DFT results

| Formula | Space group | Theory | Remark | Electron band mass [mₑ] |
|---|---|---|---|---|
| rhombohedral Pb4SnSe2Te3 | R3m | DFT (LDA) | doubtful | 0.11 |
| monoclinic Cd6TeS5 | Cm | PBEsol+D3 | - | 0.10 |
| trigonal YGeTe3 | P-31m | r2SCAN+D3(BJ) | - | 0.44 |
| rhombohedral CdPbBr6 | R-3 | DFT-HSE06 | - | 0.39 |
| In2Sc3N5 | C2/m | DFT-PBEsol | - | 0.52 |
| rhombohedral NaRhS2 | R-3m | DFT-PBEsol | - | 0.27 |
| ScAlF6 | Fm-3m | DFT-PBEsol | doubtful | 6.02 |
| orthorhombic Ag2CdSnS2Se2 | Fmm2 | DFT-HSE06 | - | 0.13 |
| orthorhombic KCuS | Cmcm | DFT (LDA) | - | 0.47 |
| CsZnBiF6 | P312 | DFT-PBEsol | - | 1.05 |
| tetragonal Sr3ZnN2O | P4/mmm | TM | doubtful | 1.56 |
| monoclinic La2YF3At6 | Cm | HSE06+D3(BJ) | doubtful | 0.48 |
| cubic K3TeO4Cl | P-43m | DFT-PBEsol | - | 0.72 |
| monoclinic Cs2SnZn2Te4 | C2/m | DFT-r2SCAN | doubtful | 0.35 |
| trigonal MgZn2P2 | P-3m1 | TM | doubtful: the cell isn't fully relaxed | 0.22 |
| rhombohedral Ca3MoO6 | R3 | DFT-PBEsol | doubtful | 2.51 |
| cubic MgHfF6 | Fm-3m | SCAN+rVV10 | - | 0.62 |
| hexagonal CsLaTe2 | P6_3/mmc | DFT-PBEsol | - | 0.53 |
| Cu3VS2Te2 | Cmm2 | DFT-r2SCAN | - | 1.42 |
| HfZrGe2O8 | I-4m2 | DFT-PBEsol | - | 0.49 |
| trigonal LaAl2LuO6 | P3m1 | DFT-r2SCAN | - | 0.40 |
| triclinic Au4Se4IBr3 | P1 | DFT-HSE06 | - | 0.40 |
| monoclinic Ga3AlSbP3 | Pm | DFT-HSE06 | doubtful | 0.21 |
| tetragonal Ga5NAs4 | I-4 | DFT-PBEsol | - | 0.03 |